Calculated properties

With rev-vdW-DF2, we obtain for Cu₃HfTe₄ (P2₁/m) a net magnetic moment of 0.00 μB per atom.

Calculations on Sr₃In (P6₃/m) with r2SCAN yield a shear modulus of 10 GPa and a Young's modulus of 25 GPa.

With AMSET without the carriers' screening of phonons (r2SCAN's bands fitted to HSE06's, with spin-orbit coupling), we obtain for BaAu₂S₂ (I4₁/amd) a mobility of electrons at 600 K by AMSET of 11 cm²/(V s), a peak power factor with electrons at 600 K by AMSET of 7.5 μW/(cm K²), a Seebeck coefficient with 10¹⁹ electrons per cm³ at 600 K by AMSET of -372 μV/K, a peak figure of merit with electrons at 600 K for an assumed lattice of 0.30, a mobility of electrons at 600 K by AMSET along the second-best axis of 8 cm²/(V s) and a rate at which polar phonons scatter electrons in the pure crystal at 600 K of 338.2 per ps.

With r2SCAN, we obtain for Zn₃Al₂₄O₄₀ (Cm) a density of 3.92 g/cm³, an energy above competing phases of 78 meV/atom, a cohesive energy of 6.10 eV/atom and a states at Fermi level of 0.14 per eV per atom.

With r2SCAN, we obtain for CaMnSe₂ (R-3m) a calculated band gap of 1.92 eV.

With r2SCAN0, we obtain for Ca2GeO4 (Cmcm) a net magnetic moment of 0.00 μB per atom.

With r2SCAN, we obtain for the (101) surface plane of CaAgSb (Pnma) a surface energy of 0.73 J/m².

With r2SCAN, we obtain for V₃Zn₂N (P4₁32) a bulk modulus of 210 GPa.

Calculations on SrCa₂O₃ (P-3m1) (temperature: 300, mass of: Sr, mass: 137.3) with Boltzmann equation in r2SCAN, with Sr's mass set to 137.3 yield a share of the lattice thermal conductivity that is tunnelling between modes at 300 K by the Boltzmann equation in r2SCAN, with one element's mass changed of 2.95 %, a share of the heat-carrying phonons' scattering that is by four-phonon collisions at 300 K by the Boltzmann equation in r2SCAN, with one element's mass changed of 6.6 %, a free path beyond which half of the heat is carried at 300 K by the Boltzmann equation in r2SCAN, with one element's mass changed of 29.7 nm, a lattice thermal conductivity along a at 300 K by the Boltzmann equation in r2SCAN, with one element's mass changed of 8.99 W/(m K), a lattice thermal conductivity along b at 300 K by the Boltzmann equation in r2SCAN, with one element's mass changed of 8.99 W/(m K) and a lattice thermal conductivity along c at 300 K by the Boltzmann equation in r2SCAN, with one element's mass changed of 6.27 W/(m K).

With HSE06, we obtain for CuGa₃P₂Se₂ (P-4m2) a calculated band gap of 1.63 eV.

Calculations on ScTe (P63/mmc) (wavelength: 555, thickness: 200) with PBEsol, from the optical spectrum yield a plasma energy of the free electrons of 2.31 eV.

With r2SCAN, we obtain for the (0001) surface of Ag6Zn7 (R-3m) a surface energy of 1.06 J/m².

Calculations on 24R-SiC (R3m) with a photodiode's simulation (drift-diffusion, with HSE06's gap and AMSET on r2SCAN's bands) yield a bandwidth-efficiency product of 0.00 GHz and a quantum efficiency at 670 nm of 0.00 %.

Calculations on the (001) surface plane of Li₂MgGeTe₄ (I-42m) with r2SCAN yield a surface energy of 0.33 J/m².

Calculations on InGeO₃ (C2/m) (carriers: electrons) with PBEsol, with the gap widened to HSE06's yield an electronic permittivity with the gap widened to HSE06's of 3.9 and a static permittivity with the gap widened to HSE06's of 11.3.

Calculations on the (100) surface plane of MgHgSi₂P₄ (I-4) with r2SCAN+rVV10 yield a surface energy of 1.16 J/m².